{"compound": "(101) face of alpha-cristobalite SiO2 carrying 4.9 hydroxyls per square nanometre as single silanols", "system": "surface O atom (bonded to Si, and to Ge of the adsorbate; 0.1 Å above the adsorbate-free surface's top heavy atom) beside the adsorbed product of the step O-Ge(OMe)3* + Sb(SiMe3)3 → O-Ge(OMe)2(Sb(SiMe3)2)* + SiMe3(OMe) (earlier: Ge(OMe)4 binds at O-H and loses OMe as MeOH), surface concentration Γ = 0.61 nm⁻²", "method": "r2SCAN+rVV10", "remark": "the product may have lower forms", "length of the O–Si bond [Å]": 1.61, "distance from surface O to the bonded Ge atom of the adsorbate [Å]": 1.77}